DFT-PBE gives a neutral vacant Zr site (Va_Zr) in ordered Zr₀.₅Ti₀.₅N [P3m1] (36-atom supercell, referenced to the pure elements) a defect formation energy of 3.53 eV.
DFT-r2SCAN predicts that a neutral vacant Te site (Va_Te) (site 1 of 3) in As₂Te₃ (diarsenic tritelluride) [C2/m] (As-rich environment, 30 atoms per supercell) (remark: doubtful: it includes the strain energy of another functional's geometry) has a defect formation energy of 1.36 eV.
SCAN predicts that a neutral S-on-Se antisite (S_Se) (site 4 of 4) in Pt₃TeSSe₄ [Cm] (27-atom supercell, referenced to the pure elements) (remark: doubtful: it includes the strain energy of another functional's geometry) has a defect formation energy of 0.02 eV.
MACE-MPA-0+D3(BJ) (machine-learned potential) predicts that a neutral vacant N site (Va_N) (next to 2 Al and 4 Sc) in ordered Sc₀.₇₅Al₀.₂₅N [C2/m] (32-atom supercell, referenced to the pure elements) has a defect formation energy of 3.42 eV.
DFT (LDA) gives a neutral O vacancy in WO3 [Pm-3m] (32-atom cell, W-rich) (remark: doubtful: it includes the strain energy of another functional's geometry) a defect formation energy of 0.50 eV.
DFT-PBEsol gives a neutral N interstitial in Y3Al2InN6 [P31m] (36-atom cell, from the pure elements) a defect formation energy of 1.32 eV.
rVV10 predicts that a neutral Se vacancy in GeSb2SeTe3 [R3m] (under -1.5% of biaxial strain in the (0001) plane (on the ordered crystal's own axes), 28-atom cell, from the pure elements) has a defect formation energy of 1.49 eV.
RPBE predicts that a neutral Ni-on-Si antisite (Ni_Si) in fluorite-type nickel disilicide (Ni-rich environment, 24 atoms per supercell) (remark: doubtful: it includes the strain energy of another functional's geometry) has a defect formation energy of -0.72 eV.
r²SCAN+rVV10 predicts that a neutral S-on-Ga antisite (S_Ga) in a sheet of GaS (gallium monosulfide) (S-rich environment, 36 atoms per supercell) (remark: doubtful: it includes the strain energy of another functional's geometry) has a defect formation energy of 1.57 eV.
DFT-PBEsol gives a neutral vacant Si site (Va_Si) (site 2 of 4) in TiTaSi₄ [Amm2] (30-atom supercell, referenced to the pure elements) a defect formation energy of -0.22 eV.
PET-OMAD-S (machine-learned potential) gives a neutral Al vacancy in fluorite-type PtAl2 [Fm-3m] (24-atom cell, Pt-rich) a defect formation energy of 1.35 eV.
DFT-PBEsol predicts that a neutral Ir vacancy in RuIrO4 [Cmmm] (under -1.5% of biaxial strain in the (100) plane ({110} on the underlying tetragonal axes), 24-atom cell, from the pure elements) has a defect formation energy of 2.71 eV.
PBE+D3(BJ) predicts that a neutral Al-on-In antisite (site 3 of 5) in In5AlP6 [P1] (24-atom cell, from the pure elements) (remark: doubtful: it includes the strain energy of another functional's geometry) has a defect formation energy of -0.78 eV.
MACE-MPA-0 (machine-learned potential) predicts that a neutral interstitial O atom (Oᵢ) in Laves phase KBi₂ (Bi-rich environment, 24 atoms per supercell) has a defect formation energy of -2.04 eV.
DFT-r2SCAN gives a neutral O interstitial (Oᵢ) in Hf₆O [P3̄1c] (Hf-rich environment, 42 atoms per supercell) a defect formation energy of 0.62 eV.
DFT-PBE gives a neutral Sb vacancy (site 2 of 3) in La2AgCuSb4 [P-4m2] (32-atom cell, from the pure elements) a defect formation energy of 1.21 eV.